Calculated properties

r²SCAN predicts that BaCrO4 (space group I41/a) has a directional harmonic mean hole mass ⟨1/m_h*⟩⁻¹ of 2.414 m₀.

GGA-PBEsol predicts that scandium niobate (space group Cmmm) (uniaxial [100] strain of +0.8%) has a directional harmonic mean hole mass ⟨1/m_h*⟩⁻¹ of 2.124 m₀, an energy relative to the unstrained structure of 0.893 meV atom⁻¹ and a uniaxial stress (tension positive) of 3.379 GPa.

GGA-PBEsol gives Ga3Al2As2Sb3 (space group I-4m2) (remark: doubtful: the gap is so narrow that the bands may be inverted) a directional harmonic mean hole mass ⟨1/m_h*⟩⁻¹ of 0.072 m₀.

WC predicts that CsRb₂Au₃Sb₂ (space group R3̄m) has a directional harmonic mean hole mass ⟨1/m_h*⟩⁻¹ of 0.423 m₀, a VRH shear modulus G of 9.29 GPa, an E_VRH of 24.07 GPa, an elastic stiffness coefficient c11 of 29.66 GPa and an elastic stiffness coefficient c12 of 11.13 GPa.